Simulation summary

The recoil ejection of IrO from the surface of Ir(111), with a quarter layer of O in fcc hollows (2×2) (outward-normal kick to the whole IrO group incl. shared ligands, 9 Ir-Ir and 2 O-Ir bonds to the surface, Ir 1.22 Å below the highest atom, 1.02 nm² cell, 0 K, single trajectory at 9.908 eV recoil) was studied in r²SCAN molecular dynamics, where its force pulling the IrO back (at 202.57 fs) equals 0.40 eV/Å and its force pulling the IrO back (at 258.25 fs) equals 0.21 eV/Å.